Compound & System & Method & Remark & Result \\
\hline
clean InP(110) & reaction SiH4(g) → SiH3* + H* (dissociative adsorption; SiH3 goes to the P atom and H to the In atom) at two top atoms that face each other across a trough (bare In and bare P), 1.47 nm² cell & transition-state theory on RPBE//r2SCAN+rVV10 & r2SCAN+rVV10 missed its lab check on barriers & log10 of the gas-surface reaction rate per available site (s⁻¹) at a reactant partial pressure of 1 Torr and 400 °C -4.2; log10 of the gas-surface reaction rate per available site (s⁻¹) at a reactant partial pressure of 1 Torr and 550 °C -3.0; log10 of the gas-surface reaction rate per available site (s⁻¹) at a reactant partial pressure of 1 Torr and 700 °C -2.1 \\
clean NiSi(010) (Pnma setting, b the shortest axis) & Br atom (in Br3Ti; bonded to Ti, and to Ni of the surface; one of 2 alike) of reacted TiBr4 (split into Br3Ti (on Ni and Si) and Br (on Si)), adsorbed at a surface density of 0.89 × 10¹⁴ per cm² & PBEsol ΔSCF on r2SCAN+rVV10 geometries & not checked against measurements; the thin slab distorts; the surface is metastable, as it has a lower form; other products may be lower & Br 3d5/2 BE shift (after adding the work function of the surface without adsorbates, reference: Br attached to Ti in TiBr$_4$ vapor) -2.30 eV \\
hydroxylated (-111) face of monoclinic-phase ZrO$_2$ bearing 4.5 bridging OH groups per square nanometer & intact adsorbed CoCp(CO)2, adsorbed at a surface density of 0.75 × 10¹⁴ per cm² & r2SCAN on r2SCAN+rVV10 geometries & - & E$_{vac}$(with adsorbate) − E$_{vac}$(without adsorbate) -0.68 eV \\
sapphire (Al$_2$O$_3$) & calcium–calcium defect pair (Ca$_{Al}$–Ca$_{Al}$), q = -1, S = 1/2, approximately C1 symmetry & r2SCAN on HSE06 geometries & - & total aluminum spin population -0.01 electrons; total calcium spin population 0.01 electrons; total oxygen spin population 1.00 electrons \\
orthorhombic Hf$_{0.5}$Zr$_{0.5}$O$_2$ capacitor with TiN(111) electrodes and an excess of 5.6 oxygen atoms per nm² & Ti atom (bonded to 3 N at 2.03 to 2.08 Å, 1 O at 2.37 Å and 1 Si at 2.54 Å; bonded to the added Si; in the electrode's outer plane that the polarization points towards) at Si on Hf's site (2.0 Å into the orthorhombic Hf0.5Zr0.5O2 from the electrode's outer plane that the polarization points towards) in a stack & r2SCAN ΔSCF & atoms' shifts narrowly missed their lab check; one small model of the interface; the oxide has a head-to-head domain wall; includes a wider rearrangement of the stack; atoms move off their sites & Fermi-level-referenced Ti 2p3/2 binding energy (calibrated with one measured line) 454.38 eV; shift in the titanium 2p binding energy from its average in the interior of the electrode in the structure without the defect -0.77 eV \\
(111) face of bare iridium & ordered monolayer of the phosphonic acid C7H9O3P (R-PO(OH)2 → RPO3H* + ½ H2, R = benzyl), 2-molecule cell, 5.24 molecules/nm² & BEEF-vdW on rev-vdW-DF2 geometries & not checked against measurements; a thicker slab probably binds a little more strongly & average reaction energy per adsorbate (uncoated surface and gas as reference, negative = favourable) -0.44 eV \\
Cl-passivated 2×1 Si(100) surface with each dimer atom capped by a single Cl & one impact of a neutral 5 eV Cl atom, impinging normally, impact parameters 1.91 Å (Si, 1.2 Å below the top) and 0.14 Å (Si, 2.5 Å below the top), slab 0 K & PBEsol on r2SCAN geometries & not checked against measurements; one trajectory, not a mean & ΔE$_{final}$ of the relaxed Cl-holding slab and everything that left it, at rest, relative to the untouched slab plus free Cl -1.74 eV \\
GeS$_2$ glass & reaction S-S + CH3OH → S-OCH3 + H-S of one molecule with one S-S bond, at one 2.06 Å bond picked for a low product, with the attacked S bonded to 1 S and 1 Ge, and the leaving S to 1 S and 1 Ge at an angle of 95° to the bond & transition-state theory on r2SCAN+rVV10 & not checked against measurements; a learned potential made the glass; the highest of 2 saddles; no tunnelling or back reaction & decadic logarithm of the kinetic prefactor in s⁻¹ with the zero-point vibrational term at 25 °C 14.9; log10 of the first-order rate constant in s⁻¹ at 400 °C for a molecule adjacent to the bond -10.7; log₁₀ k$_{eff}$ (effective rate per bond in s⁻¹, equilibrium with 1 bar gas, 400 °C) -16.0; decadic logarithm of the kinetic prefactor in s⁻¹ with the zero-point vibrational term at 400 °C 13.5; log10 of the first-order rate constant in s⁻¹ at 900 °C for a molecule adjacent to the bond -0.8; log₁₀ k$_{eff}$ (effective rate per bond in s⁻¹, equilibrium with 1 bar gas, 900 °C) -7.0 \\
conversion of adsorbed HCOOH to adsorbed HCOO plus adsorbed hydrogen on Rh(211) covered beforehand by 1.7 hfac per nm² & 1.78 nm² cell, hfac: hexafluoroacetylacetonate & RPBE//rev-vdW-DF2 & the layer has a lower arrangement that the search missed; the search may have missed a lower arrangement of the layer; any barrier to entering the layer is left out & transition-state energy relative to the gas-phase reactant 0.39 eV \\
As$_2$Se$_3$ glass & reaction As-As + HF → As-F + H-As of one molecule with one As-As bond, at one 2.57 Å bond picked for a low product, with the attacked As bonded to 2 Se and 1 As, and the leaving As to 2 Se and 1 As at angles of 97° and 98° to the bond, before the molecule comes & r2SCAN+rVV10 & a learned potential made the glass & Bader charge on the attacked As atom 0.33 e; Bader charge on the leaving As atom 0.36 e \\
otherwise hydrogen-covered (11-20) face of 4H-SiC & band of the Si-H stretch of SiH bonded to three C (the lower in wavenumber of 2 such; one mode per cell) beside the reacting site before the step SiH4(g) → SiH3* + H* (at two bonded surface atoms (bare Si and bare C)), computational cell 1.1 nm² in area & DFT (PBEsol) & not checked against measurements; rough, from few k-points & sum of the two in-plane components of the infrared intensity per cell 130 km/mol \\
fluorinated wurtzite ZnO(0001), with 5.6 bridging F per nm² & etch step *ZnF2 + *O + HF(g) + HF(g) → *ZnF2-F + *O-H + HF(g), where F is shared with Zn and Zn (HF splitting its H-F bond over ZnF2 and O, with a second HF as the proton's relay), 1.08 nm² cell & RPBE//r2SCAN+rVV10 & not checked against measurements; a barrierless path may exist; a higher saddle may lie on the way; other bonds change too; the polar slab has an unscreened field; the saddle covers only a later part of the step & ΔE$_{overall}$ (maximum of later-state minus earlier-state energy, incl. desorption) 0.78 eV \\